DFT results

Q: What does r²SCAN give for the Y-Pt-In compound Y2Pt2In [P4/mbm]?
A: The CIELAB lightness L* is 77, the a* value is 0.00, the yellowness (b*) is 4 and the chroma in the CIE L*a*b* colour space is 4.

Q: What does r²SCAN give for V5W2Ir [I4/mmm]?
A: The elastic constant C11 is 464 GPa, the elastic constant C12 is 151 GPa, the elastic constant C13 is 160 GPa, the elastic constant C33 is 456 GPa, the elastic constant C44 is 91.5 GPa and the elastic constant C66 is 93.2 GPa.

Task: estimate the r2SCAN+rVV10 result for the lanthanum yttrium telluride LaY2Te3 [P-3m1].
Answer: ε2 at 3 eV excluding the intraband (Drude) term 1.7 and ε2 at 5 eV excluding the intraband (Drude) term 9.4

Q: What does r2SCAN + SOC give for Tutton salt Rb2Mg(SeO4)2·6H2O?
A: The valence-band spin splitting is 0.00 meV, the spin-splitting parameter α of the valence band is 0.00 eV Å, the conduction-electron spin splitting is 0.00 meV and the conduction-band spin-splitting coefficient α is 0.00 eV Å.

Q: What does r²SCAN give for NiRh2Zn8 [Immm]?
A: The spectral width of the indefinite-permittivity range is 0.00 eV and the mean imaginary part of the interband dielectric function from 800 to 2500 nm is 39.

Q: What does r²SCAN give for LiO5SbSi [C2/c]?
A: The Bader partial charge averaged over Li sites is 0.91 e, the Bader partial charge averaged over Sb sites is 3.23 e, the Bader partial charge averaged over Si sites is 3.33 e and the Bader partial charge averaged over O sites is -1.49 e.

Q: What does r²SCAN give for the lanthanum bismuth oxide LaBiO3 [P21/m]?
A: The first-neighbor distance r(Bi–O) is 2.05 Å and the first-neighbor distance r(La–O) is 2.38 Å.

Q: What does r2SCAN+U give for the potassium silver neptunium chloride K2AgNpCl8 [P2/m]?
A: The saturation magnetic polarisation Js is 0.062 T.